DFT-LDA run on HfHgGa2 in P4/mmm finished: E_form = -0.3 eV per atom
DFT-LDA run on C14H12N2O4 in #2 (remark: doubtful: it includes the strain energy of another functional's geometry) finished: E_form = -0.3 eV per atom
vdW-DF-cx run on InY2Zn2 in #127 (remark: doubtful: it includes the strain energy of another functional's geometry) finished: E_form = -0.5 eV per atom
DFT (r2SCAN) run on AgAu4Pd in #12 finished: E_form = -0.1 eV per atom
hybrid DFT (HSE06) run on Ag9Zn in Pmmm finished: E_form = 0.0 eV per atom
hybrid DFT (HSE06) run on MgMnO6Sn2 in #146 (remark: doubtful: it includes the strain energy of another functional's geometry) finished: E_form = -1.9 eV per atom
vdW-DF2 run on PbCu3InS4 in Ama2 (remark: doubtful: it includes the strain energy of another functional's geometry) finished: E_form = -0.4 eV per atom
WC run on BaFeHO2 in #123 (remark: doubtful: it includes the strain energy of another functional's geometry) finished: E_form = -1.5 eV per atom
N12 run on CdHg4Se5 in I-4 finished: E_form = -0.2 eV per atom
DFT (r2SCAN) run on AuCuMg3Y2 in #1 (remark: doubtful: the cells may differ in a second way, such as a distortion that only some of them made, so their differences needn't come from the stated change) finished: E_form = -0.4 eV per atom
rVV10 run on C4H9As7 in #11 finished: E_form = 0.3 eV per atom
r2SCAN+rVV10 run on BaSb2Zn in #129 (remark: doubtful: it includes the strain energy of another functional's geometry) finished: E_form = -0.7 eV per atom
DFT (r2SCAN) run on CrGeMnV in #216 (remark: doubtful) finished: E_form = -0.2 eV per atom
SevenNet-l3i5 (machine-learned potential) run on CoNi4Pd in #47 finished: E_form = 0.0 eV per atom
DFT (PBEsol) run on BiS6Sb3 in #15 finished: E_form = -0.1 eV per atom
hybrid DFT (HSE06) run on AlGaSSe2 in #8, ordered, space group Cm, 57% unlike pairs finished: E_form = -0.9 eV per atom
DFT (r2SCAN) run on AlB4P4Sb in Imm2 finished: E_form = -0.2 eV per atom
r2SCAN+rVV10 run on Ag3V in #221 (remark: doubtful: it includes the strain energy of another functional's geometry) finished: E_form = 0.3 eV per atom
DFT (PBEsol) run on AuF6Li3 in #146 (remark: doubtful: a missing or small moment may come from starting with too little spin, or none) finished: E_form = -2.1 eV per atom
RPA@r2SCAN run on C2HfV2 in #12, C2/m atomic arrangement finished: E_form = -0.5 eV per atom
DFT (PBEsol) run on Cs2PbTe2 in #72 finished: E_form = -0.8 eV per atom
optB88-vdW run on C2H6IN in #61 finished: E_form = -0.1 eV per atom
MACE-MPA-0 (machine-learned potential) run on InLiNbRh in #216 finished: E_form = -0.4 eV per atom
WC run on HgZnSTe in R3m finished: E_form = -0.4 eV per atom